Within r2SCAN ΔSCF on r2SCAN+rVV10 geometries, a surface Ru atom (bonded to 9 Ru, and to S of the adsorbate; level with the adsorbate-free surface's top heavy atom) beside reacted MeSO3H (split into CH3O2S (on Ru) and OH (on Ru)) on bare Ru(0001) (coverage 0.99 per nm²) (remark: its lab check passed, but had no case like this; other products may be lower) is found to have a core-level Ru 3d5/2 binding energy (from the Fermi level, calibrated to one measured line) of 279.70 eV, a core-level Ru 3d5/2 binding-energy shift (relative to the substrate's own line) of -0.30 eV, an initial-state part of the Ru 3d5/2 shift (relative to the substrate's own line) of -0.37 eV and a final-state (screening) part of the Ru 3d5/2 shift (relative to the substrate's own line) of 0.07 eV.